First-principles data

compound & symmetry & theory & formation energy [eV atom⁻¹] & measured \\
\hline
orthorhombic LuPt & Pnma & DFT-r2SCAN & -1.38 & formation enthalpy = -236.8 kJ/mol (298 K, high temperature calorimetry) \\
monoclinic FLi7N2 & Cm & DFT-PBEsol & -0.82 & - \\
monoclinic B2GaNaO5 & Cc & DFT-r2SCAN & -2.35 & - \\
orthorhombic EuGa & Cmcm & DFT-PBE & -0.49 & - \\